With r²SCAN, we obtain for Cu₃Zn₂ (C2/m) a reflectance (λ = 450 nm) of 46 %, a reflectance (λ = 550 nm) of 84 %, a reflectance (λ = 633 nm) of 94 % and a reflectance (λ = 650 nm) of 95 %.

Calculations on La₃Pt₇Cu₂ (R3̄m) with r²SCAN yield a reflectance (λ = 450 nm) of 54 %, a reflectance (λ = 550 nm) of 57 %, a reflectance (λ = 633 nm) of 57 % and a reflectance (λ = 650 nm) of 58 %.

Calculations on SrRhPtAl₅ (Imm2) with r²SCAN yield a reflectance (λ = 450 nm) of 48 %, a reflectance (λ = 550 nm) of 50 %, a reflectance (λ = 633 nm) of 62 % and a reflectance (λ = 650 nm) of 64 %.

With r²SCAN, we obtain for LaAu (Cmcm) a reflectance (λ = 450 nm) of 44 %, a reflectance (λ = 550 nm) of 61 %, a reflectance (λ = 633 nm) of 65 % and a reflectance (λ = 650 nm) of 65 %.

With r²SCAN, we obtain for LaY₅Ag₄ (P4/mmm) a reflectance (λ = 450 nm) of 47 %, a reflectance (λ = 550 nm) of 55 %, a reflectance (λ = 633 nm) of 58 % and a reflectance (λ = 650 nm) of 59 %.

Calculations on TiTaIn₂ (P4/mmm) with r²SCAN yield a reflectance (λ = 450 nm) of 46 %, a reflectance (λ = 550 nm) of 48 %, a reflectance (λ = 633 nm) of 50 % and a reflectance (λ = 650 nm) of 51 %.

With r²SCAN, we obtain for Mn₂Fe₂Ni₂GaAl (P4̄m2) a reflectance (λ = 450 nm) of 52 %, a reflectance (λ = 550 nm) of 51 %, a reflectance (λ = 633 nm) of 53 % and a reflectance (λ = 650 nm) of 54 %.

Calculations on Ti₃NbNi₁₂ (P4/mmm) with r²SCAN yield a reflectance (λ = 450 nm) of 69 %, a reflectance (λ = 550 nm) of 63 %, a reflectance (λ = 633 nm) of 68 % and a reflectance (λ = 650 nm) of 67 %.

With r²SCAN, we obtain for Sc₄HfN₄ (R3̄m) a reflectance (λ = 450 nm) of 11 %, a reflectance (λ = 550 nm) of 36 %, a reflectance (λ = 633 nm) of 59 % and a reflectance (λ = 650 nm) of 63 %.

With r²SCAN, we obtain for SrRhAl₄Si₂ (P4/mmm) a reflectance (λ = 450 nm) of 49 %, a reflectance (λ = 550 nm) of 52 %, a reflectance (λ = 633 nm) of 50 % and a reflectance (λ = 650 nm) of 50 %.

With r²SCAN, we obtain for La₂Zn₂Sn (Cmmm) a reflectance (λ = 450 nm) of 51 %, a reflectance (λ = 550 nm) of 49 %, a reflectance (λ = 633 nm) of 50 % and a reflectance (λ = 650 nm) of 50 %.

Calculations on Y₂Ir₃CuGa₄ (P4̄m2) with r²SCAN yield a reflectance (λ = 450 nm) of 54 %, a reflectance (λ = 550 nm) of 49 %, a reflectance (λ = 633 nm) of 59 % and a reflectance (λ = 650 nm) of 60 %.

Calculations on SrY₄S₆ (Cmcm) with r²SCAN yield a reflectance (λ = 450 nm) of 13 %, a reflectance (λ = 550 nm) of 14 %, a reflectance (λ = 633 nm) of 20 % and a reflectance (λ = 650 nm) of 20 %.

Calculations on barium titanium selenide (BaTiSe₃) (C222₁) with r2SCAN+rVV10 yield a reflectance (λ = 450 nm) of 30 %, a reflectance (λ = 550 nm) of 33 %, a reflectance (λ = 633 nm) of 37 % and a reflectance (λ = 650 nm) of 37 %.

With r²SCAN, we obtain for Mg₈RhGa₂ (C2/m) a reflectance (λ = 450 nm) of 70 %, a reflectance (λ = 550 nm) of 69 %, a reflectance (λ = 633 nm) of 68 % and a reflectance (λ = 650 nm) of 69 %.

Calculations on Y3IrAg2 (Cmmm) with r²SCAN yield a reflectance (λ = 450 nm) of 36 %, a reflectance (λ = 550 nm) of 43 %, a reflectance (λ = 633 nm) of 51 % and a reflectance (λ = 650 nm) of 51 %.